{"formula": "copper germanium telluride", "sg": "Cm, no. 8", "case": "point defect Be_Ge, 1 in 5", "xc": "r2SCAN meta-GGA", "cell length a [Å]": 7.291, "b-axis lattice constant [Å]": 12.60, "c-axis length [Å]": 4.173, "mean dopant–neighbour distance over the 4 closest atoms [Å]": 2.469, "relative change in mean atomic volume [%]": -2.385}
{"formula": "C5NSi5W", "sg": "P1, no. 1", "case": "middle pair", "xc": "r2SCAN meta-GGA", "cell length a [Å]": 6.245, "b-axis lattice constant [Å]": 6.245, "c-axis length [Å]": 6.927, "d_min(N–N) [Å]": 3.496}
{"formula": "ordered Mg0.75Zn0.25O", "sg": "Imm2, no. 44", "case": "point defect Hg_Zn, 1 in 8", "xc": "r2SCAN meta-GGA", "cell length a [Å]": 3.494, "b-axis lattice constant [Å]": 8.530, "c-axis length [Å]": 6.037, "mean dopant–neighbour distance over the 5 closest atoms [Å]": 2.259, "relative change in mean atomic volume [%]": 1.616}
{"formula": "AsGa3In4P6", "sg": "Imm2, no. 44", "case": "point defect Sn_P (site 6 of 6), 1 in 12", "xc": "r2SCAN meta-GGA", "cell length a [Å]": 4.109, "b-axis lattice constant [Å]": 4.037, "c-axis length [Å]": 40.98, "mean dopant–neighbour distance over the 4 closest atoms [Å]": 2.664, "relative change in mean atomic volume [%]": 2.491}
{"formula": "Fe7Ni", "sg": "P4/mmm, no. 123", "xc": "DFT (PBEsol)", "cell length a [Å]": 3.960, "c-axis length [Å]": 5.617, "density [g cm⁻³]": 8.476, "⟨dNN⟩ [Å]": 2.425, "average nearest-neighbor distance around Ni (CN = 8) [Å]": 2.433}
{"formula": "LaMg8Sb6", "sg": "R-3, no. 148", "case": "point defect Pb_Sb, 1 in 12", "xc": "r2SCAN meta-GGA", "cell length a [Å]": 8.057, "c-axis length [Å]": 22.19, "mean dopant–neighbour distance over the 7 closest atoms [Å]": 2.971, "relative change in mean atomic volume [%]": 0.344}
{"formula": "alpha-dimagnesium tricarbide", "case": "point defect Zn_C (2-fold site), 1 in 24", "xc": "r2SCAN meta-GGA", "cell length a [Å]": 5.284, "b-axis lattice constant [Å]": 6.693, "c-axis length [Å]": 3.659, "mean dopant–neighbour distance over the 2 closest atoms [Å]": 1.820, "relative change in mean atomic volume [%]": 3.302}
{"formula": "Nb2O8TiZn", "sg": "P2, no. 3", "xc": "r2SCAN meta-GGA", "cell length a [Å]": 4.699, "b-axis lattice constant [Å]": 5.687, "c-axis length [Å]": 4.958}